Computed values

At the hybrid DFT (HSE06) level, ZrRu2Sn (space group Fm-3m, #225) (ε_biax = +0.5% in the (001) plane) (remark: doubtful) shows a computed direct band gap of 0.475 eV.
At the hybrid DFT (HSE06) level, HgIn4As4S (space group R3m, #160) shows a computed direct band gap of 0.334 eV.
According to hybrid DFT (HSE06), NaAlO2 (space group P41212) has a computed direct band gap of 5.473 eV.
According to DFT (r2SCAN), ZnZrF6 (space group R-3, #148) (ε_[0001] = +1.6%, uniaxial) has a computed direct band gap of 6.802 eV.
According to hybrid DFT (HSE06), rock-salt CdSe ((001)-plane biaxial strain: +2%, cell clamped out of plane) (remark: doubtful) has a computed direct band gap of 1.700 eV. In experiments on unstrained CdSe (α, P63mc), the band gap is 1.74 eV (298 K).
At the hybrid DFT (HSE06) level, zinc-blende BeSe (space group F-43m, #216) shows a computed direct band gap of 5.504 eV. As measured, it has a smallest direct gap of 5.5 eV (zincblende, direct gap at zone centre).
At the HSE12s level, NaLaTi2O6 (space group R3) (remark: doubtful) shows a computed direct band gap of 4.065 eV, a hole effective mass mh* harmonically averaged over directions of 2.078 m_e, an elastic constant C11 of 326.5 GPa, an elastic constant C12 of 185.2 GPa, an elastic constant C13 of 120.6 GPa and an elastic constant C33 of 351.9 GPa.
According to DD-RSH-CAM, CsScSe2 (space group P-3m1, #164) has a computed direct band gap of 2.833 eV.
According to hybrid DFT (HSE06), Ruddlesden-Popper Sr2TiO4 (space group I4/mmm) (+1.5% biaxial strain in the (110) plane, other dimensions held) has a computed direct band gap of 3.693 eV, a strain energy of 5.489 meV per atom and a mean in-plane stress σ∥ (positive = tensile) of 4.586 GPa.
According to hybrid DFT (HSE06), CuAl2AsSe2 (space group I-4m2, #119) has a computed direct band gap of 1.880 eV.
At the DFT (PBEsol) level, TlPbTeBr (space group R3m, #160) (with the lattice vectors of TlPbTeCl) shows a computed direct band gap of 0.580 eV.
At the hybrid DFT (HSE06) level, CsInBr2 (space group R-3m, #166) ((0001)-plane biaxial strain: +2.25%, cell clamped out of plane) shows a computed direct band gap of 3.797 eV, a strain energy of 3.825 meV per atom and a mean in-plane stress σ∥ (positive = tensile) of 0.600 GPa.
According to evGW0@PBEsol, K3Ta2NbO9 (space group P-3m1) has a computed direct band gap of 3.682 eV.
At the hybrid DFT (HSE06) level, B3P2Sb (space group Imm2, #44) (at 2 GPa) shows a computed direct band gap of 1.432 eV.
According to DFT (r2SCAN), Mg5Zn2O7 (space group I4/mmm, #139) (at 5 GPa) has a computed direct band gap of 4.524 eV.
According to r2SCANh, YAgSe2 (space group C2, #5) has a computed direct band gap of 2.962 eV.